{"compound": "PbTeSe3", "space_group": "P2_1/c", "method": "r2SCANh", "calculated least direct gap [eV]": 1.88, "calculated band gap with spin-orbit coupling [eV]": 1.69, "density [g/cm³]": 5.99, "energy above competing phases [meV/atom]": 40}
{"compound": "Ba2Nb2O7", "space_group": "C2/m", "method": "HSE06", "calculated least direct gap [eV]": 5.83, "calculated band gap with spin-orbit coupling [eV]": 5.81}
{"compound": "In2MoO6", "space_group": "P4_2/mnm", "method": "HSE06", "calculated least direct gap [eV]": 2.33, "calculated band gap with spin-orbit coupling [eV]": 2.33}
{"compound": "Sc2In4O9", "space_group": "P-3c1", "method": "HSE06", "calculated least direct gap [eV]": 4.14, "calculated band gap with spin-orbit coupling [eV]": 4.01}